{"compound": "cubic Mg6Al2N", "space_group": "Fm-3m, No. 225", "method": "DFT (r2SCAN)", "average DOS within approximately ±0.2 eV of the Fermi level [states/eV per atom]": 0.414}
{"compound": "KNaLi2Be4SbP3", "space_group": "Cm", "method": "hybrid DFT (HSE06)", "remark": "doubtful: it includes the strain energy of another functional's geometry", "energy relative to the composition-weighted average of KNaLi2Be4P4 and KNaLi2Be4Sb4 in their C2/m forms [meV/atom]": 37.06}
{"compound": "monoclinic Cd2HgSe3", "space_group": "Cc, No. 9", "system": "-0.75% biaxial strain in the (001) plane", "method": "MACE-MPA-0 (machine-learned potential)", "atomic volume [Å³/atom]": 30}
{"compound": "tetragonal SrAg2Se2", "space_group": "I4/mmm, No. 139", "method": "DFT (r2SCAN)", "orientationally averaged effective hole mass (harmonic average) [mₑ]": 0.818, "energy relative to the P-3m1 phase [meV/atom]": 73.50}
{"compound": "rhombohedral CsWBr6", "space_group": "R-3m, No. 166", "system": "+4.5% biaxial strain in the (0001) plane", "method": "DFT-PBEsol", "remark": "without LO-TO splitting", "maximum zone-center phonon frequency (no LO-TO splitting) [1/cm]": 226}
{"compound": "triclinic AgMnInS3", "space_group": "P1, No. 1", "method": "DFT-PBEsol", "polycrystalline transverse sound velocity [km/s]": 1.818, "θD from the mean sound velocity [K]": 216.9}
{"compound": "orthorhombic InAlPSb", "space_group": "P222_1, No. 17", "method": "DFT-PBEsol", "remark": "without LO-TO splitting", "maximum zone-center phonon frequency (no LO-TO splitting) [1/cm]": 369}
{"compound": "CdI2-type HfSe2", "system": "-1.6% uniaxial strain along [1-100]", "method": "rVV10", "lowest optical phonon frequency at Γ (imaginary shown as negative) [1/cm]": 81.69}
{"compound": "trigonal Al5InAs6", "space_group": "P-31m, No. 162", "system": "-3% uniaxial strain along [1-100]", "method": "DFT (r2SCAN)", "average DOS within approximately ±0.4 eV of the Fermi level [states/eV per atom]": 0.254, "strain energy Es [meV/atom]": 5.605, "applied uniaxial stress (σ > 0 for tension) [GPa]": -2.990}
{"compound": "Sn2GeSi", "space_group": "C2", "method": "hybrid DFT (HSE06)", "lowest optical phonon frequency at Γ (imaginary shown as negative) [1/cm]": 59.99}
{"compound": "trigonal Pt2AgB", "space_group": "P-3m1, No. 164", "method": "DFT-PBEsol", "lowest optical phonon frequency at Γ (imaginary shown as negative) [1/cm]": 101.9, "phonon-limited basal-plane resistivity at 300 K [micro-ohm cm]": 20.72, "ρph(300 K) along c [micro-ohm cm]": 12.03, "total EPC strength λ": 0.365, "electron mean free path λ (300 K) [nm]": 9.387}
{"compound": "Au2Tl2I3Br5", "space_group": "P1", "method": "DFT (LDA)", "theoretical VBM–CBM gap [eV]": 0.4}
{"compound": "orthorhombic InGa2Sb3", "space_group": "Cmc2_1, No. 36", "method": "DFT (LDA)", "theoretical VBM–CBM gap [eV]": 0.0}
{"compound": "monoclinic AuPS2", "space_group": "Pm, No. 6", "system": "+2% biaxial strain in the (100) plane", "method": "optB86b-vdW", "atomic volume [Å³/atom]": 22}
{"compound": "tetragonal MgRh2NiC", "space_group": "P4/mmm, No. 123", "system": "-0.8% biaxial strain in the (110) plane", "method": "DFT-PBEsol", "average DOS within approximately ±0.2 eV of the Fermi level [states/eV per atom]": 0.271, "strain energy Es [meV/atom]": 1.788, "⟨σ∥⟩ (tension positive) [GPa]": -2.990}
{"compound": "rhombohedral Ca2ZnAl3", "space_group": "R-3m, No. 166", "method": "r2SCAN+SOC", "atomic volume [Å³/atom]": 21}